Simulation summary

Task: estimate the r2SCAN+rVV10 result for the BiZn3O3F5 (20-1) surface (space group P21/m).
Answer: semilocal ionisation energy 8.10 eV and semilocal electron affinity 7.32 eV

Task: estimate the r2SCAN meta-GGA result for the α-platinum dioxide (0001) surface (space group P-3m1).
Answer: surface energy 0.06 J/m2

Q: What does HSE06 hybrid DFT give for Mg3AsP (space group P3m1)?
A: The calculated least direct gap is 2.18 eV.

Q: What does r2SCAN+rVV10 give for Zn3In3GaAs4Te3 (space group R3)?
A: The energy of formation is -0.41 eV/atom.

Q: What does r2SCAN with independent particles and r2SCANh's gap, at long wavelengths give for Bi12In19IrO48 (space group R-3) (gap: own, wavelength: 589, thickness: 500)?
A: The long-wave refractive index by independent particles is 2.21 and the long-wave birefringence by independent particles is 0.006.

Q: What does RPBE against the same mixture relaxed again give for NaCe2Y5Th2N10 (space group P3m1) (compare: mixture)?
A: The energy in RPBE above the mixture of its competing phases is 61 meV per atom.

Task: estimate the r2SCAN meta-GGA result for Co3Ga2Sb (space group P4/nmm).
Answer: energy of formation 0.01 eV/atom

Task: estimate the r2SCAN+rVV10 result for the BaMn2Bi2 (103) surface (space group I4/mmm).
Answer: ionization energy 3.85 eV

Task: estimate the HSE06 hybrid DFT result for Zr2VW2ReO16 (space group P1).
Answer: calculated least direct gap 3.62 eV

Q: What does HSE06 hybrid DFT give for Mg4InPTe4 (space group Cmc21) (carriers: holes)?
A: The hole mass in HSE06, in the lightest direction is 0.74 mₑ, the hole mass in HSE06, in the heaviest direction is 1.25 mₑ, the assured density-of-states mass of the holes in HSE06 is 1.08 mₑ, the complexity factor of the holes in HSE06 is 1.1, the assured complexity factor of the holes in HSE06 is 1.1 and the least vertical distance from the holes' band to the next, near its edge, in HSE06 is 0.02 eV.

Q: What does r2SCAN meta-GGA give for La12PuIr5O36 (space group P-1)?
A: The energy of formation is -2.60 eV/atom.

Q: What does r2SCAN+rVV10 give for Li2TiS3 (space group C2/m)?
A: The density is 2.70 g/cm³, the energy above competing phases is -40 meV/atom and the cohesive energy is 4.46 eV/atom.

Task: estimate the r2SCAN meta-GGA result for Ba7Co2Ta3Nb2O21 (space group R-3m).
Answer: energy of formation -3.02 eV/atom

Task: estimate the r2SCAN meta-GGA result for LaTiTaO6 (space group P-31m).
Answer: volume 13.7 Å³/atom

Q: What does r2SCAN meta-GGA give for TmCuO2 (space group Pnnm) (remark: 4f moments left out)?
A: The net moment is 0.00 μB/atom.

Task: estimate the r2SCAN meta-GGA result for Hf6C4S3 (space group P3m1).
Answer: energy of formation -1.31 eV/atom